We ran r2SCAN ΔSCF on r2SCAN+rVV10 geometries on a surface Hf atom (bonded to 5 O and 2 Cl; 2.3 Å below the surface's top heavy atom; one of 3 alike) of chlorinated monoclinic HfO2(-111), with 2.3 terminal Cl and 6.9 bridging Cl per nm² (remark: its lab check passed, but had no case like this; less sure for a transition metal in a compound) and found that its Hf 4f7/2 CLS relative to the substrate component is -0.36 eV, its Hf 4f7/2 CLS in the initial-state approximation, relative to the substrate peak is -0.42 eV and its final-state (screening) contribution to the Hf 4f7/2 binding energy shift from the substrate line is 0.06 eV. We ran r2SCAN ΔSCF on r2SCAN+rVV10 geometries on a Hf atom (in C12H14Hf; bonded to 10 C, and to 2 O of the surface) of the adsorbed product of the step O-H* + O-Hf(MeCp)2(OMe)* → (O)2Hf(MeCp)2* + MeOH (earlier: Hf(MeCp)2Me(OMe) binds at O-H and loses Me as CH4) on amorphous SiO2 with 4.1 OH per nm² (coverage 0.69 per nm²) (remark: not checked against measurements; one small patch, and a learned potential made the glass; the surface is metastable, as it has a lower form; the product may have lower forms; less sure for a transition metal in a compound) and found that its core-level Hf 4f7/2 binding-energy shift (relative to Hf bonded to O and 11 C in gaseous Hf(MeCp)2Me(OMe)) is 1.14 eV, its initial-state part of the Hf 4f7/2 shift (relative to Hf bonded to O and 11 C in gaseous Hf(MeCp)2Me(OMe)) is 1.69 eV and its final-state (screening) part of the Hf 4f7/2 shift (relative to Hf bonded to O and 11 C in gaseous Hf(MeCp)2Me(OMe)) is -0.55 eV.